Calculated properties

[rev-vdW-DF2] HexSH adsorbed on Mo(110), with half a layer of O in threefold hollows (2×1), coverage 0.89 per nm², reacted: split into C6H13S (on Mo) and H (on Mo), 1 S-H bond opened (remark: not checked against measurements; other products may be lower): E_ads for reactive adsorption from the gas phase (negative if exothermic) = -2.51 eV
[ωB97M-V//ωB97X-D3(BJ)] gas-phase dissociation GaMeI2⁺ → GaI2⁺ + CH3 (remark: not checked against measurements): ΔE_diss(0 K) = 1.40 eV
[PBEsol on r2SCAN geometries] Sb-atom interstitial in amorphous SiCN:H film material with hydrogen concentration of 39 at.%, charge q = +1, EF − E_VBM = Eg/2, mean of the per-cell minimum-energy sites (remark: not checked against measurements; the glass is a bond-switching model; the glass settled further in some cells): heat of solution relative to bulk Sb = 2.25 eV, incorporation energy relative to an isolated Sb atom = -0.85 eV
[detailed balance with unit sticking on r2SCAN+rVV10//rev-vdW-DF2] HCHO on Al/Ni-terminated NiAl(110) (remark: the same calculation in rev-vdW-DF2 missed its lab check on binding energies): log10(k_des/s⁻¹) at 200 °C = 3.3, log10(k_des/s⁻¹) at 300 °C = 5.7, log10(k_des/s⁻¹) at 400 °C = 7.4
[DD-PBE0] one F atom replacing one O atom in amorphous In-Ga oxide (In:Ga atomic ratio 1:5), at an O site with original bond lengths of 1.85 and 1.86 Å (Ga–O) and 2.18 Å (In–O), EF at the CBM, relative to ½F2 and ½O2 (remark: a learned potential made the glass; not checked against measurements; one site in one model): ΔEf (charge +1) = 0.20 eV, ΔEf (charge -1) = 0.00 eV
[HSE06+rVV10 on r2SCAN+rVV10 geometries] one Nb atom on a free-standing 1H-MoS2 sheet with an isolated Mo vacancy (remark: the same calculation in r2SCAN+rVV10 missed its lab check): depth of the deepest binding site below the free-atom energy (positive if bound) = 15.58 eV, most favourable site energy, adatom on the perfect sheet taken as zero = -12.89 eV
[r2SCAN+rVV10] zb-Al0.67Sc0.33N:In with In on 2.08% of cation sites, cell and ions relaxed to zero stress, single Al31Sc16InN48 SQS cell: Q_Bader(Al), mean = 2.48 e, Q_Bader(Sc), mean = 1.87 e, Q_Bader(In), mean = 1.46 e, Q_Bader(N), mean = -2.26 e
[ωB97M-V without VV10//ωB97X-D3(BJ)] gaseous NiI(NH2), name: amidoiodonickel: dipole moment = 3.56 D